Calculated properties

Within HSE06 with spin–orbit coupling, p-type carriers in Sr$_{4}$Sn$_{4}$O$_{11}$ (Pm) is found to have a S at carrier concentration 1e+18 cm⁻³ and T = 300 K of 526 μV K⁻¹, a S at carrier concentration 1e+19 cm⁻³ and T = 300 K of 331 μV K⁻¹, a S at carrier concentration 1e+20 cm⁻³ and T = 300 K of 154 μV K⁻¹ and a S at carrier concentration 1e+21 cm⁻³ and T = 300 K of 31 μV K⁻¹.
Within HSE06 with spin–orbit coupling, electrons in P2TeO6F2 (P-3) (remark: The electrons are so heavy that they may hop rather than move in bands, which the calculation assumes) is found to have a S at carrier concentration 1e+18 cm⁻³ and T = 300 K of -710 μV K⁻¹, a S at carrier concentration 1e+19 cm⁻³ and T = 300 K of -512 μV K⁻¹, a S at carrier concentration 1e+20 cm⁻³ and T = 300 K of -315 μV K⁻¹ and a S at carrier concentration 1e+21 cm⁻³ and T = 300 K of -129 μV K⁻¹.
Holes in Tm2NiAs2 (P63/mmc) was studied in HSE06, where its S at carrier concentration 1e+18 cm⁻³ and T = 300 K equals -12 μV K⁻¹, its S at carrier concentration 1e+19 cm⁻³ and T = 300 K equals -12 μV K⁻¹, its S at carrier concentration 1e+20 cm⁻³ and T = 300 K equals -10 μV K⁻¹ and its S at carrier concentration 1e+21 cm⁻³ and T = 300 K equals 1 μV K⁻¹.
Electrons as charge carriers in HfP$_{2}$O$_{6}$F$_{2}$ (P-3m1) was studied in HSE06 with spin–orbit coupling, where its S at carrier concentration 1e+18 cm⁻³ and T = 300 K equals -547 μV K⁻¹, its S at carrier concentration 1e+19 cm⁻³ and T = 300 K equals -350 μV K⁻¹, its S at carrier concentration 1e+20 cm⁻³ and T = 300 K equals -169 μV K⁻¹ and its S at carrier concentration 1e+21 cm⁻³ and T = 300 K equals -34 μV K⁻¹.
Within r2SCAN with spin–orbit coupling, electrons as charge carriers in full-Heusler Ru$_{2}$TiGe (remark: The undoped crystal's own electrons and holes change the coefficient by 10 μV/K or more up to 10¹⁹ per cm³ at 300 K, up to 10²⁰ at 600 K and up to 10²¹ at 900 K, and the second set's often at heavier doping and lower temperature too. Those values, of which some even have their sign reversed, hang on the gap, and on giving electrons and holes the same relaxation time. HSE06 gives these bands a gap of 0.69 eV) is found to have a S at carrier concentration 1e+18 cm⁻³ and T = 300 K of 53 μV K⁻¹, a S at carrier concentration 1e+19 cm⁻³ and T = 300 K of -160 μV K⁻¹, a S at carrier concentration 1e+20 cm⁻³ and T = 300 K of -130 μV K⁻¹ and a S at carrier concentration 1e+21 cm⁻³ and T = 300 K of -78 μV K⁻¹.
Electrons in Sn2OF2 (C2/m) was studied in HSE06 with spin–orbit coupling, where its S at carrier concentration 1e+18 cm⁻³ and T = 300 K equals -475 μV K⁻¹, its S at carrier concentration 1e+19 cm⁻³ and T = 300 K equals -280 μV K⁻¹, its S at carrier concentration 1e+20 cm⁻³ and T = 300 K equals -118 μV K⁻¹ and its S at carrier concentration 1e+21 cm⁻³ and T = 300 K equals -55 μV K⁻¹.
Electrons as charge carriers in GeIrTe (P2$_{1}$/c) was studied in HSE06 with spin–orbit coupling, where its S at carrier concentration 1e+18 cm⁻³ and T = 300 K equals -467 μV K⁻¹, its S at carrier concentration 1e+19 cm⁻³ and T = 300 K equals -290 μV K⁻¹, its S at carrier concentration 1e+20 cm⁻³ and T = 300 K equals -192 μV K⁻¹ and its S at carrier concentration 1e+21 cm⁻³ and T = 300 K equals -92 μV K⁻¹.
Within r2SCAN with spin–orbit coupling, holes in BaSb2B4O12 (C2/c) (remark: The holes are so heavy that they may hop rather than move in bands, which the calculation assumes) is found to have a S at carrier concentration 1e+18 cm⁻³ and T = 300 K of 679 μV K⁻¹, a S at carrier concentration 1e+19 cm⁻³ and T = 300 K of 481 μV K⁻¹, a S at carrier concentration 1e+20 cm⁻³ and T = 300 K of 288 μV K⁻¹ and a S at carrier concentration 1e+21 cm⁻³ and T = 300 K of 128 μV K⁻¹.
Within r2SCAN with spin–orbit coupling, p-type carriers in LaYO$_{2}$Se (P2$_{1}$/m) is found to have a S at carrier concentration 1e+18 cm⁻³ and T = 300 K of 534 μV K⁻¹, a S at carrier concentration 1e+19 cm⁻³ and T = 300 K of 337 μV K⁻¹, a S at carrier concentration 1e+20 cm⁻³ and T = 300 K of 158 μV K⁻¹ and a S at carrier concentration 1e+21 cm⁻³ and T = 300 K of 42 μV K⁻¹.
Holes in WO(P2O7) (Pnma) was studied in HSE06 with spin–orbit coupling (remark: The holes are so heavy that they may hop rather than move in bands, which the calculation assumes), where its S at carrier concentration 1e+18 cm⁻³ and T = 300 K equals 697 μV K⁻¹, its S at carrier concentration 1e+19 cm⁻³ and T = 300 K equals 499 μV K⁻¹, its S at carrier concentration 1e+20 cm⁻³ and T = 300 K equals 302 μV K⁻¹ and its S at carrier concentration 1e+21 cm⁻³ and T = 300 K equals 119 μV K⁻¹.
P-type carriers in RbLuS$_{2}$ (R-3m) was studied in r2SCAN with spin–orbit coupling, where its S at carrier concentration 1e+18 cm⁻³ and T = 300 K equals 503 μV K⁻¹, its S at carrier concentration 1e+19 cm⁻³ and T = 300 K equals 311 μV K⁻¹, its S at carrier concentration 1e+20 cm⁻³ and T = 300 K equals 156 μV K⁻¹ and its S at carrier concentration 1e+21 cm⁻³ and T = 300 K equals 45 μV K⁻¹.
Within HSE06 with spin–orbit coupling, electrons in La3YZr4O14 (R-3m) is found to have a S at carrier concentration 1e+18 cm⁻³ and T = 300 K of -464 μV K⁻¹, a S at carrier concentration 1e+19 cm⁻³ and T = 300 K of -270 μV K⁻¹, a S at carrier concentration 1e+20 cm⁻³ and T = 300 K of -105 μV K⁻¹ and a S at carrier concentration 1e+21 cm⁻³ and T = 300 K of -23 μV K⁻¹.